symmetric Σ13 (431) [1̄11] tilt boundary in BCC tungsten / DFT (PBEsol) (remark: the same calculation in r2SCAN missed its lab check) / grain boundary energy: 2.451 J/m²
the Σ7 (321)[-111] symmetric tilt grain boundary in fcc Cu / RPBE (remark: the same calculation in r2SCAN missed its lab check) / grain boundary energy: 0.774 J/m²
Σ35 (513)[11-2] symmetric tilt grain boundary in fluorite NiSi2 / RPBE (remark: not checked against measurements; a lower structure may exist) / grain boundary energy: 0.768 J/m²
the (011) twin boundary in MnP-type NiSi / RPBE (remark: not checked against measurements) / grain boundary energy: 0.230 J/m²